DFT results

## amorphous SiO2 with 4.1 OH per nm², band of the bend of OH bonded to Si (mixed with the Si-O stretch of OH bonded to Si; motion of the slab's own bonds; the 4th highest in wavenumber of 4 such; one mode per cell) at the reacting site before the step O-H* + SiMe3(NMe2) → O-SiMe2(NMe2)* + CH4, 1.5 nm² cell
rev-vdW-DF2 results
remark: not checked against measurements; one small patch, and a learned potential made the glass; less sure, as it couples to atoms that were held
infrared intensity I⊥ (per cell, field perpendicular to the surface plane): 15 km/mol

## clean Si(111)-2×2 with adatoms, band of the bend of SiH bonded to four Si (2 modes per cell) at the reacting site after the step Si2H6(g) → Si2H5* + H* (at an adatom and the nearest rest atom (bare Si and bare Si)), 1.5 nm² per periodic cell
rev-vdW-DF2 results
remark: not checked against measurements; the product may have lower forms
infrared intensity I⊥ (per cell, field perpendicular to the surface plane): 0.0 km/mol

## AlN(10-10), with one NH2 on each top Al and one H on each top N, band of the bend of NH bonded to three Al (the highest in wavenumber of 4 such; one mode per cell) at the reacting site after the step N-H* + SiMe3(NMe2) → N-SiMe3* + HNMe2, 0.9 nm² cell
r2SCAN+rVV10 results
remark: not checked against measurements; the product may have lower forms
infrared intensity I⊥ (per cell, field perpendicular to the surface plane): 0.0 km/mol

## β-Si3N4(0001) with NH2 and NH coverages of 6.0 and 6.0 nm⁻², band of the rock of NH2 bonded to Si (one mode per cell) at the reacting site after the step N-H* + SiMe2(NMe2)2 → N-SiMe(NMe2)2* + CH4, 1.5 nm² per periodic cell
r2SCAN+rVV10 results
remark: not checked against measurements; the product may have lower forms
infrared intensity I⊥ (per cell, field perpendicular to the surface plane): 23 km/mol